Calculated properties

| Compound | Space group | Case | Theory | Remark | Result |
|---|---|---|---|---|---|
| loss of one H atom from adsorbed Hf(NH2)F4 to the Hf/N-terminated HfN(100) surface, leaving Hf(NH)F4* and H* | - | - | RPBE//rev-vdW-DF2 | - | activation barrier from the adsorbed reactant 1.37 eV |
| amorphous Ga-Zn oxide (Ga:Zn = 5:1) | - | O atom (bonded to 2 Ga; 2.53 Å from the defect) at an O vacancy (charge 0; the missing O was bonded to 3 Ga; nearest metals Ga at 1.6 Å, Ga at 1.6 Å, Ga at 2.9 Å, Zn at 3.7 Å and Ga at 3.7 Å) | r2SCAN | not checked against measurements; a learned potential made the glass; with the core hole its sign may differ | initial-state O 1s binding-energy shift (relative to its element's mean in the defect-free film) -1.39 eV; initial-state O 1s binding-energy shift (relative to the same atom without the defect) -0.41 eV |
| hydroxyl-covered monoclinic HfO2(-111) with OH densities of 2.3 nm⁻² (terminal) and 2.3 nm⁻² (bridging) | - | C atom (bonded to 2 H, N and C; one of 8 alike) of intact adsorbed Hf(NEt2)4, adsorbate coverage of 0.57 per nm² | PBEsol ΔSCF on r2SCAN+rVV10 geometries | its lab check passed, but had no case like this; at best metastable, as a reacted form is lower | core-level C 1s binding energy (from the vacuum level of the adsorbate-free surface, calibrated to one measured line) 290.21 eV |
| Sn-doped Σ5 (310)[001] symmetric tilt grain boundary in fcc Ir | - | Ir-site substitution, solute areal density 4.28 nm⁻² | PBEsol + spin-orbit coupling + Landauer transport | the same calculation in r2SCAN missed its lab check on pure metals' clean boundaries; the solute changed the boundary's structure; may not be converged | specific resistance added to the clean boundary's 0.029 fΩ m²; specific resistance 0.854 fΩ m²; mean electron reflection probability 62.5 %; Landauer conductance per area 0.7314 ×10¹⁵ S/m² |
| amorphous In-Zn mixed oxide with a molar In-to-Zn ratio of 5:1 | - | O atom (bonded to 4 In; 3.66 Å from the defect) at interstitial H (charge -1; as H on metal; nearest metals Zn at 1.8 Å, In at 2.0 Å, In at 3.3 Å, In at 3.3 Å and In at 3.4 Å) | LAK on r2SCAN geometries | such values missed their lab check; a learned potential made the glass; usually not the lowest form at this charge | quadrupole coupling C_Q of ¹⁷O 2.26 MHz |
| gaseous AsF5 | - | name: arsenic pentafluoride | G0W0@ωB97X-D3(BJ)//ωB97X-D3(BJ) | - | binding energy of occupied level 1 (counted from the highest, with levels of like energy grouped) 15.8 eV; binding energy of occupied level 2 (counted from the highest, with levels of like energy grouped) 16.4 eV; binding energy of occupied level 3 (counted from the highest, with levels of like energy grouped) 16.9 eV; binding energy of occupied level 4 (counted from the highest, with levels of like energy grouped) 17.6 eV; binding energy of occupied level 5 (counted from the highest, with levels of like energy grouped) 18.2 eV; binding energy of occupied level 6 (counted from the highest, with levels of like energy grouped) 20.0 eV |
| wurtzite gallium mononitride | P63mc, No. 186 | Ir incorporated on the Ga sublattice, charge -1, spin 3/2, about C3v symmetry, nucleus: Ga with 4 N at 1.90 to 1.96 Å, 3.19 Å from the atom with the most spin, mean of 6 alike | HSE06 | the isotropic part lacks core polarization | isotropic ⁶⁹Ga hyperfine coupling a -1.72 MHz; axial ⁶⁹Ga hyperfine coupling b (A∥ = a + 2b) 0.64 MHz |
| adsorbate-free Co(0001) | - | surface Co atom (bonded to H and 9 Co; level with the adsorbate-free surface's top heavy atom; one of 4 alike) beside reacted H2Se (split into Se (on Co) and 2 × H (on Co)), adsorbate coverage of 1.19 per nm² | r2SCAN ΔSCF on r2SCAN+rVV10 geometries | its lab check passed, but had no case like this; its calibration, in a metal, may not carry over; other products may be lower; about the mean of a spin-split line | core-level Co 2p3/2 binding energy (from the Fermi level, calibrated to one measured line) 778.38 eV |
| In2O3 (amorphous) | - | In atom (bonded to 6 O; to 5 O without the defect; 3.65 Å from the defect) at an O vacancy with one H 3.8 Å away (charge -1; as H on metal; the missing O was bonded to 3 In; the metals nearest to the vacant site are In at 1.8 Å, In at 1.9 Å, In at 2.2 Å, In at 3.5 Å and In at 3.5 Å) | LAK on r2SCAN geometries | such values missed their lab check, which had only other elements; a learned potential made the glass; it may ionize in a larger cell; metals trap two of the electrons, and in HSE06 such forms are almost never as stable as charge +1 | quadrupole coupling C_Q of ¹¹⁵In -158 MHz |
| α-cristobalite SiO2(101) with 4.9 single silanols per nm² | - | reaction O-Fe(iPr-amd)* + HCOOH → O-Fe(O2CH)* + HiPr-amd (co-reactant's ligand exchange; following O-H* + Fe(iPr-amd)2 → O-Fe(iPr-amd)* + HiPr-amd; the grafted Fe is bonded to one O and one OH of the surface; iPr-amd = N,N'-diisopropylacetamidinato), 1.63 nm² cell | r2SCAN+rVV10 | - | Bader charge of the reacting Fe atom at the transition state 1.38 e; Bader charge of the reacting H atom at the transition state 0.61 e |
| an extra Ge atom in hydrogenated amorphous carbon (a-C:H) with 36% H | - | charge 0, mean over cells | PBEsol on r2SCAN geometries | not checked against measurements; the glass is a bond-switching model; charge or spin leaves the guest in some cells; an electronic state is unsure; a lower path may be missing; the glass settles at the lowest site, which raises the barrier | barrier to migrate 10 Å from its lowest site 2.59 eV |
| strontium and germanium co-doped zinc blende GaN, 25 at.% Sr and 25 at.% Ge on the cation sublattice | - | zero external stress, random alloy modelled by one Ga24Sr12Ge12N48 SQS | PBEsol | not checked against measurements | energy relative to the wurtzite phase 87.0 meV per formula unit |
| SiHI2 adsorbed on Si-terminated CoSi2(111) precovered with 3.4 acac per nm² | - | 1.49 nm² cell, acac: acetylacetonate | rev-vdW-DF2 | a pose with a barely broken bond is lower; an adsorbed state may be short-lived; the layer has a lower arrangement that the search missed | shortest bond from adsorbate Si to surface Co 2.26 Å; shortest bond from adsorbate Si to surface Si 2.60 Å; longest I-Si bond length within the adsorbate 2.67 Å; Si-H bond length within the adsorbate 1.48 Å |
| tetragonal strontium titanium trioxide | I4/mcm, No. 140 | vanadium incorporated on the Ti sublattice, charge 0, spin 1/2, about C1 symmetry, nucleus: O with 1 V at 1.94 Å, 1 Ti at 1.95 Å and 2 Sr at 2.64 to 2.67 Å, 1.94 Å from the atom with the most spin | HSE06 | some of the distortion may be the host's own | isotropic ¹⁷O hyperfine coupling a 2.47 MHz; axial ¹⁷O hyperfine coupling b (A∥ = a + 2b) -4.66 MHz; quadrupole coupling eQVzz/h of ¹⁷O -2.28 MHz; field-gradient asymmetry η 0.42; net spin on the atom (in its Voronoi cell) 0.021 electrons; net p spin on the atom (in its PAW sphere) 0.008 electrons |
| amorphous InGaZnO4 with an areal OH density of 6.9 groups/nm² | - | reaction O-H* + Hf(NMe2)4 → O-Hf(NMe2)3* + HNMe2 (first ligand exchange), surface cell area 1.16 nm² | rev-vdW-DF2//r2SCAN+rVV10 | r2SCAN+rVV10 missed its lab check on barriers; a barrierless path may exist; a higher saddle may lie on the way; a lower path may exist; one patch of a glass that a learned potential made; the path ends above the lowest product, and the step's own rise may be far lower | overall barrier (largest rise from any state to a later one, desorption included) 0.81 eV |
| transgranular (lattice) diffusion of Co in fcc Rh | - | - | r2SCAN | this method missed its lab check | energy of the substitutional Co above the most stable state of Co there 0.00 eV; energy of the pair of substitutional Co and a vacancy on Rh sites above the most stable state of Co there 1.79 eV |
| interstitial fluorine in a monoclinic HfO2(010) stack between TiN(001) electrodes, enriched by 3.7 O per nm² | - | 2.3 Å into the electrode, measured from interface 1, 9.4×10¹³/cm² | LAK | one site in one model; the defect moves or rebonds away from this site; not checked against measurements | formation energy at the electrode's Fermi level (against F2 molecules) 1.64 eV |
| gas-phase dissociative ionization e⁻ + TeH(NHtBu) → TeH + NHtBu⁺ (rearranged) + 2 e⁻ | - | - | CCSD(T)//ωB97X-D3(BJ) | not checked against measurements | thermochemical threshold energy at 0 K 7.00 eV |
| HfZrO4 (hafnium zirconate) | Pc, No. 7 | Sc incorporated on the Hf sublattice neighboring H at an interstitial site, total magnetic moment 1 μB for q = +1 and 0 μB for q = 0, metastable configuration at q = +1 | HISS + one-dimensional multiphonon theory with HSE06 coupling | the host also self-traps holes; such values missed their lab check badly, and real capture can be far faster | direct multiphonon capture cross-section at 300 K (hole capture at charge 0) 1.3e-14 cm² |
| reaction Cu(hfac)(cod)* → Cu(cod)* + hfac* on Al-terminated θ-CuAl2(001) precovered with 21.9 Cu per nm² | - | 1.83 nm² cell, cod: 1,5-cyclooctadiene, hfac: hexafluoroacetylacetonate | harmonic transition-state theory on rev-vdW-DF2 | this method missed its lab check on clean surfaces' barriers; the surface itself rearranges; the layer rearranges into a lower form than its reference; an adsorbed state may be short-lived; it may split as it lands; the saddle has no imaginary mode on a rigid slab; counts from the reactant's rearranged layer; the layer is metastable; an earlier saddle may be higher; may be too fast, as any rise to the separated fragments isn't counted | log10 of the forward rate constant in s⁻¹ (200 °C) 10.9; log10 of the forward rate constant in s⁻¹ (300 °C) 11.1; log10 of the forward rate constant in s⁻¹ (400 °C) 11.3 |
| BN | F-43m | Si on B's site next to a vacancy of N, charge -1, spin 1/2, about C1 symmetry, nucleus: Si with 3 N at 1.89 to 1.97 Å and 3 B at 2.00 to 2.14 Å, part of the defect, 2.14 Å from the atom with the most spin | HSE06 | - | net spin on the atom (in its Voronoi cell) 0.188 electrons; net s spin on the atom (in its PAW sphere) -0.003 electrons; net p spin on the atom (in its PAW sphere) 0.082 electrons; net d spin on the atom (in its PAW sphere) 0.046 electrons |
| gaseous SnMe2(iPr) | - | name: isopropyldimethyltin | G0W0@ωB97X-D3(BJ)//ωB97X-D3(BJ) | not checked against measurements | binding energy of occupied level 1 (counted from the highest, with levels of like energy grouped) 7.4 eV; binding energy of occupied level 2 (counted from the highest, with levels of like energy grouped) 9.1 eV; binding energy of occupied level 3 (counted from the highest, with levels of like energy grouped) 9.4 eV; binding energy of occupied level 4 (counted from the highest, with levels of like energy grouped) 9.8 eV; binding energy of occupied level 5 (counted from the highest, with levels of like energy grouped) 10.1 eV; binding energy of occupied level 6 (counted from the highest, with levels of like energy grouped) 12.1 eV |
| aqueous-phase reaction in which peroxyacetic acid oxidizes the Si–H bond of the silicon model cluster Si(SiH3)3–H | - | one-step oxidation, [etchant] = 1 M, 3 extra explicit H2O | ωB97M-V/C-PCM//B3LYP-D4 | this method missed its lab check | Gibbs energy of the transition state relative to the separated reactants (Si-O forms, H-O forms, Si-H breaks, O-O breaks and H transfer, 25 °C) 155.1 kJ/mol |
| AlN(10-10), with one NH2 on each top Al and one H on each top N | - | band of the wag of NH2 bonded to Al and Hf (mixed with the twist of NH2 bonded to Al and Hf; one mode per cell) at the reacting site after the step N-H* + HfCl4 → N-HfCl3* + HCl, 0.9 nm² cell | PBEsol | not checked against measurements; the product may have lower forms | infrared intensity (per cell, field normal to the surface) 34 km/mol |
| clean wz-ZnO(10-10) surface | - | F atom (in F5W; bonded to W; F-W 1.83 Å; one of 3 alike) of the adsorbed product of the step WF6 → WF5* + F*, adsorbate coverage of 0.75 per nm² | r2SCAN ΔSCF on r2SCAN+rVV10 geometries | not checked against measurements; the product may have lower forms | initial-state part of the F 1s shift (relative to F bonded to W in gaseous WF6) -0.71 eV |
| non-crystalline In–Ga–Zn oxide with [In]:[Ga]:[Zn] = 1:4:1 | - | O atom (bonded to 3 Ga and 1 Zn; 2.39 Å from the defect) at an O vacancy holding two H (charge +2; as one H on metal and a hydroxyl; the missing O was bonded to 1 In, 1 Ga and 2 Zn; nearest metals Zn at 1.9 Å, Zn at 2.0 Å, Ga at 2.2 Å, In at 2.4 Å and Ga at 3.5 Å) | r2SCAN | not checked against measurements; a learned potential made the glass; the structure isn't a minimum in HSE06; without the cell's charged background, about 0.2 eV higher per unit of positive charge; with the core hole its sign may differ | initial-state O 1s binding-energy shift (relative to its element's mean in the defect-free film) 0.85 eV; initial-state O 1s binding-energy shift (relative to the same atom without the defect) 0.45 eV |
| 2H-MoTe2 | P63/mmc | Li on Mo's site | DD-RSH-CAM | a charge may not be stable | transition level above valence band (-1/-2) 0.89 eV; transition level below conduction band (-1/-2) 0.25 eV; transition level above valence band (-2/-3) 0.98 eV; transition level below conduction band (-2/-3) 0.16 eV |
| reaction IrCl3* + Si* → IrCl2* + SiCl* on Si-terminated IrSi(011) (axes b < a < c) precovered with 7.6 Si per nm² | - | 1.57 nm² surface supercell | RPBE//rev-vdW-DF2 | the surface itself rearranges; the clean surface was searched harder than the layer; the clean surface's value is doubtful | energy of the transition state less that on the clean surface, both relative to the gas -0.57 eV |
| gaseous SbCl3(PMe3) | - | name: trichloro(trimethylphosphine)antimony | G0W0@ωB97X-D3(BJ)//ωB97X-D3(BJ) | - | binding energy of occupied level 1 (counted from the highest, with levels of like energy grouped) 8.9 eV |
| TaC | Fm-3m | I migration by the interstitial mechanism, at rest I takes a site of C and pushes that atom out | r2SCAN+rVV10 + harmonic transition-state theory on rescaled r2SCAN geometries and vibrations | not checked against measurements; the small cell strains the interstitial, raising its energy; the small cell strains the saddle, raising its energy; a lower path may have been missed; most of the impurity would be trapped at vacancies, so a measured diffusivity would be lower | log10 of the diffusivity in m²/s (100 °C) -79.2; log10 of the diffusivity in m²/s (400 °C) -47.0; log10 of the diffusivity in m²/s (800 °C) -32.1; activation energy of diffusion (Arrhenius slope at 400 °C) 5.34 eV; log10 of the diffusion prefactor D0 in m²/s (400 °C) -7.0 |
| RuCl2(CO)3* dissociation to RuCl(CO)3* + Cl* on the Ru/Si termination of CsCl-type RuSi(110), H-precovered at 10.3 nm⁻² | - | 0.97 nm² surface supercell | harmonic transition-state theory on optB88-vdW//rev-vdW-DF2 | the same calculation in rev-vdW-DF2 missed its lab check on clean surfaces' barriers; may be too fast, as any rise to the separated fragments isn't counted | log10 of the forward rate constant in s⁻¹ (200 °C) 9.3; log10 of the forward rate constant in s⁻¹ (300 °C) 10.0; log10 of the forward rate constant in s⁻¹ (400 °C) 10.5; log10 of the reaction probability per collision from the gas (300 °C, if the layer doesn't block it) 0.0 |
| cubic zinc blende Zn0.67Mg0.33O with S replacing 8.33% of the anions | - | zero external stress, random alloy modelled by one Zn32Mg16O44S4 SQS | r2SCAN+rVV10 | - | volume per cation site 24.44 Å³ |